{"formula": "Ge5 N8 Zr1", "sg": "R-3m, no. 166", "xc": "DFT-r2SCAN", "hole mass (harmonic mean over directions) [m_e]": 0.447}